DFT results

Formula	Functional	Nearest-neighbour Mo_ads–Si_surf distance [angstrom]	Shortest Mo-Mo bond length at the adsorbate/surface interface [angstrom]	Nearest-neighbour C_ads–Mo_surf distance [angstrom]	Nearest-neighbour C_ads–Si_surf distance [angstrom]	Nearest-neighbour O_ads–Si_surf distance [angstrom]	Nearest-neighbour O_ads–Mo_surf distance [angstrom]
Mo(CO)4 on Si-terminated h-MoSi2(10-11)	rev-vdW-DF2	2.57	3.07	2.09	2.13	1.88	2.31